Simulation summary

- CoNiCu (100) in C2/m, 12.2 Å thick film: PBEsol surface energy 2.61 J/m2